With PBEsol at r2SCAN's lattice, we obtain for a substitutional B impurity at the Ga site complexed with a substitutional Ca impurity at the Ga site in GaN (defect charge 0, Cs point symmetry) a length of the shortest B–N bond at the defect center of 1.455 angstrom.